Simulation summary

DFT (PBEsol) run on ferric arsenate(100) slab [Pmn2_1], 11.6 Å thick (remark: not the ground state) finished: largest spin moment on one atom = 3.963 μB
DFT (PBEsol) run on CaPd2Sn(10-10) slab [P6_3/mmc], 7.9 Å thick finished: density of states within about 0.2 eV of the Fermi level = 0.455 states/eV per atom